First-principles data

Within r2SCAN with half a core hole, an O atom (neighbours Ga at 1.84 Å (which has 4 O), In at 2.18 Å (6 O), In at 2.20 Å (5 O); 2.19 Å from the defect) at an O vacancy (charge +2; the missing O was bonded to 2 In and 1 Ga; nearest metals In at 2.0 Å, In at 2.1 Å, Ga at 2.4 Å, In at 2.9 Å and Ga at 3.4 Å) in amorphous indium gallium oxide with an atomic In:Ga ratio of 2:1 (1 eV broadening, energy scale calibrated to ZnO's measured peak) (remark: such values missed their lab check; a learned potential made the glass; includes a lasting rearrangement of the glass) is found to have an O K-edge onset energy (σ = 0.25 Mb) of 531.83 eV, a spectral centroid Ec of the oxygen K-edge absorption in the range 528 to 548 eV of 538.55 eV, an O K-edge XAS peak position (1st of 2 peaks) of 533.8 eV and a photon energy of O K-edge absorption peak 2 of 2 of 536.9 eV.